First-principles data

| Formula | System | Functional | Electronic DOS in a window of about ±0.2 eV centered on the Fermi energy [states/eV per atom] |
|---|---|---|---|
| CrB-type ScGa | (100) surface, film thickness 11.9 Å | LDA | 1.005 |